Simulation summary

According to r2SCAN, LaAu2Sn2 (P21/m) has an avg. Im ε_inter for λ from 800 to 2500 nm of 36.
At the r2SCAN level, Ti3GeC (Pnma, No. 62) shows an avg. Im ε_inter for λ from 800 to 2500 nm of 27.
At the r2SCAN level, Ta3VC2As2 (P3m1) shows an avg. Im ε_inter for λ from 800 to 2500 nm of 33.
At the r2SCAN level, ScZrSn (P4/nmm) shows an avg. Im ε_inter for λ from 800 to 2500 nm of 26.
At the r2SCAN+rVV10 level, La2SiAs (Cmcm, No. 63) shows an avg. Im ε_inter for λ from 800 to 2500 nm of 14.
According to r2SCAN, TiMnGa (P6_3/mmc, No. 194) has an avg. Im ε_inter for λ from 800 to 2500 nm of 29.
At the r2SCAN level, CaRh2P2 (P-3m1) shows an avg. Im ε_inter for λ from 800 to 2500 nm of 16.
According to r2SCAN, ScCoGa4 (Cmcm, No. 63) has an avg. Im ε_inter for λ from 800 to 2500 nm of 40.
At the r2SCAN level, CaZrMn4Si4 (P4/mmm) shows an avg. Im ε_inter for λ from 800 to 2500 nm of 30.
According to r2SCAN, EuNi2Cu3 (P6/mmm) has an avg. Im ε_inter for λ from 800 to 2500 nm of 44.
At the r2SCAN level, Sr5Cu2In (I4/mcm, No. 140) shows an avg. Im ε_inter for λ from 800 to 2500 nm of 29.
According to r2SCAN, Mg2PdSi2 (P4/mbm) has an avg. Im ε_inter for λ from 800 to 2500 nm of 6.3.
At the r2SCAN level, Mg2Au6Al (P4_2/mnm, No. 136) shows an avg. Im ε_inter for λ from 800 to 2500 nm of 68.
According to r2SCAN, YMg2Ge (P4/mmm) has an avg. Im ε_inter for λ from 800 to 2500 nm of 18.
According to r2SCAN, ScHf2Zn2 (Cmcm) has an avg. Im ε_inter for λ from 800 to 2500 nm of 35.
At the r2SCAN+rVV10 level, La5GeBi4 (I4/m, No. 87) shows an avg. Im ε_inter for λ from 800 to 2500 nm of 12.
At the r2SCAN level, Ca2Pd2Pt (Immm, No. 71) shows an avg. Im ε_inter for λ from 800 to 2500 nm of 30.
At the r2SCAN level, K3Cu8Se6 (C2/m) shows an avg. Im ε_inter for λ from 800 to 2500 nm of 1.8.
According to r2SCAN, Sc3AuN (C2/c, No. 15) has an avg. Im ε_inter for λ from 800 to 2500 nm of 15.
According to r2SCAN, ScNb5C3 (C2/m, No. 12) has an avg. Im ε_inter for λ from 800 to 2500 nm of 34.
According to r2SCAN, Sc2Ru5AlSi2 (P4/mbm, No. 127) has an avg. Im ε_inter for λ from 800 to 2500 nm of 20.
According to r2SCAN, ordered W0.5Mo0.5Ru3 (P-6m2, No. 187) has an avg. Im ε_inter for λ from 800 to 2500 nm of 55.
According to r2SCAN, Zr2CuAu3Al2 (P3m1) has an avg. Im ε_inter for λ from 800 to 2500 nm of 22.
At the r2SCAN level, GdCd3 (P6_3/mmc, No. 194) shows an avg. Im ε_inter for λ from 800 to 2500 nm of 47.